{"compound": "beta-Ga₂O₃", "system": "Al–Be defect pair (Al_{Ga}–Be_{Ga}), charge 0, spin 1/2, on the Ga site with 4 O at a mean 1.84 Å and the Ga site with 6 O at a mean 2.00 Å, about C1 symmetry, nucleus: Ga with 6 O at 1.92 to 2.08 Å, 2.08 Å from the atom with the most spin, the lower in isotropic coupling's size of 2 such", "method": "DFT-HSE06", "remark": "the isotropic part lacks core polarization", "gallium-69 contact hyperfine constant [MHz]": -51.8, "anisotropic part (A∥ − a_iso)/2 of the ⁶⁹Ga hyperfine interaction [MHz]": -0.91}
{"compound": "wurtzite GaN", "space_group": "P6₃mc", "system": "Ag interstitial (Agᵢ), charge +2, spin 1/2, about Cs symmetry, nucleus: Ga with 4 N at 1.90 to 1.95 Å, 1.9 Å from the atom with the most spin", "method": "DD-PBE0 on HSE06 geometries", "remark": "the isotropic part lacks core polarization", "gallium-69 contact hyperfine constant [MHz]": -77.0, "anisotropic part (A∥ − a_iso)/2 of the ⁶⁹Ga hyperfine interaction [MHz]": -0.74}
{"compound": "cubic GaAs", "system": "Ga-site Zr (Zr_{Ga}), charge 0, spin 1/2, about D2 symmetry, nucleus: Ga with 4 As at 2.44 to 2.46 Å, 4.06 Å from the atom with the most spin, mean of 4 alike", "method": "r²SCAN on HSE06 geometries", "remark": "another electronic state than HSE06's; the isotropic part lacks core polarization; in a test radical the isotropic part was over 25% off the all-electron value", "gallium-69 contact hyperfine constant [MHz]": 166, "anisotropic part (A∥ − a_iso)/2 of the ⁶⁹Ga hyperfine interaction [MHz]": 3.62}